First-principles data

Ge(100)-(2×1) with one OH and one H per dimer, all OH on the same side of the dimer row, reaction O-H* + SiH2Cl2 → O-SiH2Cl* + HCl (first ligand exchange), 1.28 nm² surface cell by r2SCAN+rVV10 => ZPE correction to the activation barrier, relative to the adsorbed state -0.01 eV, ZPE(TS) − ZPE(separated reactants) 0.04 eV, zero-point vibrational energy (ZPVE) correction to the adsorption energy of the reactant before it reacts 0.04 eV, change in zero-point energy from the separated reactants to the separated products -0.09 eV
bare AlAs(001)-c(4×4) (β structure), reaction AsH2C(CH3)3(g) → AsHC(CH3)3* + H* (dissociative adsorption) at the two atoms of one dimer (bare As and bare As), middle dimer in its block, cell area 1.28 nm² by r2SCAN+rVV10 => ZPE correction to the activation barrier, relative to the adsorbed state -0.07 eV, ZPE(TS) − ZPE(separated reactants) -0.07 eV, zero-point vibrational energy (ZPVE) correction to the adsorption energy of the reactant before it reacts 0.00 eV
H-Si(100) surface (2×1, 1 H on each dimer atom), etch step (*Si)2(*SiH)Si• + Cl2(g) → (*Si)2(*SiH)SiCl + Cl(g) (the dangling bond taking Cl from Cl2), 1.18 nm² surface cell by r2SCAN+rVV10 => zero-point energy correction to the barrier relative to the adsorbed reactant -0.01 eV
(0001) face of beta-Si₃N₄ bearing 6.0 fluorine atoms and 6.0 NH groups per square nanometer, etch step (*N)2(*NH)SiF + H2O(g) → (*N)(*NH)SiF(OH) + *NH (H2O breaking the Si-N back bond (to *N)), 1.50 nm² surface cell by r2SCAN+rVV10 => zero-point energy correction to the barrier relative to the adsorbed reactant -0.04 eV, ΔZPE (separated reactants → TS) 0.02 eV, zero-point vibrational energy (ZPVE) correction to the pre-reaction adsorption energy 0.07 eV, ZPE correction to ΔE_rxn (product relative to separated reactants) 0.13 eV
α-cristobalite SiO₂(101) surface with a single-silanol density of 4.9 nm⁻², reaction O-V(NMe2)3* + H2O → O-V(NMe2)2(OH)* + HNMe2 (co-reactant's ligand exchange; following O-H* + V(NMe2)4 → O-V(NMe2)3* + HNMe2; the grafted V is bonded to one O of the surface), 1.63 nm² surface cell by r2SCAN+rVV10 (remark: the reference surface isn't in its lowest form; the reference surface relaxed to a lower form) => ZPE correction to the activation barrier, relative to the adsorbed state -0.04 eV, ZPE(TS) − ZPE(separated reactants) 0.09 eV, zero-point vibrational energy (ZPVE) correction to the adsorption energy of the reactant before it reacts 0.13 eV, change in zero-point energy from the separated reactants to the separated products 0.10 eV
otherwise clean Si0.5Ge0.5(001)-2×1, strained to the lattice of Si (−2.0%), reaction OH* → O* + H* (decomposition of an adsorbed fragment; the group's H moves to a surface Si atom that is two bonds from its site, and its O atom bonds to a surface Ge atom that is bonded to its site) at the two atoms of one dimer (Si-OH and Si-H), 2.36 nm² cell by r2SCAN+rVV10 (remark: one random arrangement of the alloy) => ZPE correction to Ea -0.15 eV, zero-point vibrational energy (ZPVE) correction to the reaction energy -0.08 eV
Ge(001)-(2×1), bare except at the reaction site, reaction CH3* + H* → CH4(g) (recombinative desorption) at neighbouring atoms of two dimers in one row (Ge-CH3 and Sn-H), 2.56 nm² surface cell by r2SCAN+rVV10 => ZPE correction to Ea -0.08 eV, ΔE_ZPE of the reaction, with the products at infinite separation 0.04 eV
(110) CuCl, ligand transfer Cl* + Ga(CH3)3 → CH3* + GaCl(CH3)2, which hands CH3 to a top Cu atom (originally bonded to 3 Cl), 1.60 nm² surface cell by r2SCAN+rVV10 (remark: other bonds change too; the whole slab distorted, so it may not be the real surface) => ZPE correction to the activation energy from the adsorbed state -0.01 eV, ΔZPE of the transition state relative to the separated reactants 0.00 eV
clean (110) surface of W, reaction OH* → O* + H* (ligand's decomposition on a metal; following H2O → OH* + H), 1.13 nm² surface cell by r2SCAN+rVV10 => ZPE correction to Ea -0.17 eV, zero-point vibrational energy (ZPVE) correction to the reaction energy -0.10 eV
Ti(0001) with 0.8 Br per nm² on its terrace, etch step *Ti + *Br → TiBr(g) (the Ti is an adatom, and takes Br from the terrace), 1.19 nm² cell by r2SCAN+rVV10 (remark: r2SCAN+rVV10's magnetism here may be an artefact; the saddle may be that of another motion) => ZPVE correction to the reaction barrier 0.00 eV
α-Al₂O₃(0001), hydroxylated, 15.3 bridging OH groups/nm², reaction CoCp(CO)2 → Co(C5H5)(CO)* + CO (neutral ligand's displacement), 1.37 nm² surface cell by r2SCAN+rVV10 (remark: a structure isn't fully relaxed; its electronic state is in doubt) => ZPE correction to the activation barrier, relative to the adsorbed state -0.12 eV, ZPE(TS) − ZPE(separated reactants) -0.09 eV
amorphous AlOF, ligand transfer F* + AlH(CH3)2 → H* + AlF(CH3)2, which hands H to a top Al atom (originally bonded to 4 F and 2 O), 1.39 nm² cell by r2SCAN+rVV10 (remark: one site of one small amorphous model; the saddle may be that of another motion; the starting site has a lower form) => ZPE correction to the activation energy from the adsorbed state -0.08 eV, ΔZPE of the transition state relative to the separated reactants 0.03 eV